- ScIn<sub>2</sub>S<sub>4</sub> (space group Imma): DFT-r2SCAN phonon-limited resistivity at 300 K 163.6 μΩ cm
- TlSbTeSe (space group R3m): DFT-r2SCAN bulk modulus 31 GPa
- emplectite BiCuS<sub>2</sub>, temperature: 300, mass of: S, mass: 127.6: Boltzmann equation in r2SCAN+rVV10, with S's mass set to 127.6 mean lattice thermal conductivity at 300 K by the Boltzmann equation in r2SCAN, with one element's mass changed 2.00 W/(m K), lattice thermal conductivity in its best direction at 300 K by the Boltzmann equation in r2SCAN, with one element's mass changed 2.68 W/(m K), lattice thermal conductivity in its worst direction at 300 K by the Boltzmann equation in r2SCAN, with one element's mass changed 1.26 W/(m K), ratio of the best direction's lattice thermal conductivity to the worst's at 300 K by the Boltzmann equation in r2SCAN, with one element's mass changed 2.13, mean lattice thermal conductivity with one isotope of each element at 300 K by the Boltzmann equation in r2SCAN, with one element's mass changed 2.01 W/(m K), mean width of the phonons, as a share of their frequency, at 300 K by the Boltzmann equation in r2SCAN, with one element's mass changed 3.02 %
- KNa<sub>2</sub>PO<sub>4</sub> (space group P2<sub>1</sub>/c): a symmetry test for piezoelectricity largest coupling of a longitudinal thickness vibration 0.0 %, largest longitudinal piezoelectric strain coefficient 0.0 pC/N, size of the longitudinal piezoelectric coefficient d along c 0.0 pC/N, largest longitudinal piezoelectric stress coefficient 0.00 C/m², largest transverse coefficient e31,f of a clamped film 0.00 C/m², largest longitudinal piezoelectric voltage coefficient 0.0 mV m/N
- YBeSi<sub>2</sub> (space group Cmcm): r2SCAN+rVV10 spin polarisation of the current, negative for the minority spin 0.00 %, root-mean-square Fermi velocity 7.12 10⁵ m/s, lowest plasma frequency of any direction 2.84 eV, resistivity times mean free path 15.1 10⁻¹⁶ Ω m², resistivity times mean free path, along the best axis 9.7 10⁻¹⁶ Ω m², resistivity times mean free path, along the worst axis 44.0 10⁻¹⁶ Ω m²
- Lu<sub>2</sub>Ge<sub>3</sub>O<sub>9</sub> (space group P2<sub>1</sub>3): r2SCANh electronic permittivity 2.86, lowest optical vibration at Γ 60 cm⁻¹, highest vibration at Γ, with the longitudinal shift 893 cm⁻¹
- YTcRu (space group Cmcm): DFT-r2SCAN bulk modulus 177 GPa
- Cu<sub>3</sub>Sn<sub>2</sub>Si<sub>3</sub>P<sub>6</sub> (space group I-43m): DFT-r2SCAN formation energy -0.14 eV per atom
- MgB<sub>4</sub> (space group Pnma): a thermal average over PBEsol's bands (fitted to HSE06's) electrons' conductivity mass on HSE06's bands 0.520 mₑ
- Pb<sub>4</sub>MgSe<sub>5</sub> (space group C2/m), temperature: 600, bands: hse06, carriers: holes, doping: 19: strained cells' levels (r2SCAN, without spin-orbit coupling) holes' deformation potential 3.2 eV
- CoPt<sub>2</sub>RhO<sub>5</sub> (space group Imm2): r2SCAN+U (remark: the magnetic order is undecided) largest atomic moment 2.51 μB, magnetisation 0.06 T, size of the spin polarisation at Fermi level 41 %, lead of parallel spins over the best other order -2 meV per magnetic atom
- Be<sub>3</sub>SeS<sub>2</sub> (space group Imm2), temperature: 300: Boltzmann equation in PET-MAD, on a structure that the potential relaxed and DFT didn't mean lattice thermal conductivity at 300 K by the Boltzmann equation in a learned potential 64.69 W/(m K), lattice thermal conductivity in its best direction at 300 K by the Boltzmann equation in a learned potential 81.17 W/(m K), lattice thermal conductivity in its worst direction at 300 K by the Boltzmann equation in a learned potential 55.86 W/(m K), ratio of the best direction's lattice thermal conductivity to the worst's at 300 K by the Boltzmann equation in a learned potential 1.45, mean lattice thermal conductivity with one isotope of each element at 300 K by the Boltzmann equation in a learned potential 80.73 W/(m K), mean width of the phonons, as a share of their frequency, at 300 K by the Boltzmann equation in a learned potential 0.28 %
- Ag2CuAsS4 (space group I-42m): DFT-HSE06 magnetic moment 0.00 μB per atom
- CaTi<sub>2</sub>NbIn<sub>2</sub> (space group P4/mmm): DFT-r2SCAN magnetic moment 0.00 μB per atom
- SrW<sub>2</sub>O<sub>6</sub> (space group C2/m): r2SCAN+U density 7.07 g/cm³, energy above competing phases 80 meV/atom
- LaIn<sub>14</sub>As (space group P4/mmm): r2SCAN+rVV10 density 7.29 g/cm³, cohesive energy 2.98 eV/atom, states at Fermi level 0.39 per eV per atom
- InS<sub>2</sub> (space group R3m): rev-vdW-DF2 volume 21.6 Å³ per atom
- SrGaSnH (space group P3m1), temperature: 300: Boltzmann equation in PET-MAD, on a structure that the potential relaxed and DFT didn't share of the lattice thermal conductivity that is tunnelling between modes at 300 K by the Boltzmann equation in a learned potential 1.78 %, share of the heat-carrying phonons' scattering that is by four-phonon collisions at 300 K by the Boltzmann equation in a learned potential 16.4 %, free path beyond which half of the heat is carried at 300 K by the Boltzmann equation in a learned potential 20.6 nm, lattice thermal conductivity along a at 300 K by the Boltzmann equation in a learned potential 6.29 W/(m K), lattice thermal conductivity along b at 300 K by the Boltzmann equation in a learned potential 6.29 W/(m K), lattice thermal conductivity along c at 300 K by the Boltzmann equation in a learned potential 3.98 W/(m K)
- Y<sub>3</sub>Au<sub>3</sub>Bi<sub>4</sub> (space group R3m): r2SCAN+rVV10 shear modulus 27 GPa, Young's modulus 70 GPa
- Cs<sub>4</sub>AgNi<sub>2</sub>AuO<sub>8</sub> (space group Cm), element: Ni: PBEsol+U+V mean U by linear response 8.99 eV, mean V to the ligands by linear response 1.28 eV, d share of the valence-band top by PBEsol+U+V 11 %
- Bi<sub>2</sub>FeGaO<sub>6</sub> (space group Pc): r2SCAN+U largest longitudinal piezoelectric stress coefficient 5.14 C/m², largest longitudinal piezoelectric strain coefficient 135.2 pC/N, largest piezoelectric shear coefficient 270.1 pC/N, hydrostatic piezoelectric coefficient 28.6 pC/N, largest transverse coefficient e31,f of a clamped film 7.67 C/m²
- In<sub>2</sub>S<sub>3</sub> (space group R-3c): DFT-HSE06 computed least direct gap 1.70 eV, density 4.89 g/cm³, energy above competing phases 33 meV/atom; vs experiment: In2S3 (I41/amd): density 4.63 g/cm³; In2S3 (β, I41/amd): smallest direct gap 2.0 eV (300 K, optical)
- MoB<sub>2</sub>O<sub>6</sub> (space group C2): DFT-HSE06 static dielectric constant 4.3
- Na<sub>2</sub>GdYSe<sub>4</sub> (space group R-3m), gap: HSE06, wavelength: 193, period: 100, width: 30, height: 150: Meep, on r2SCAN with the gap of HSE06 wire-grid extinction ratio at 193 nm 33.1 dB, wire-grid transmittance at 193 nm 25 %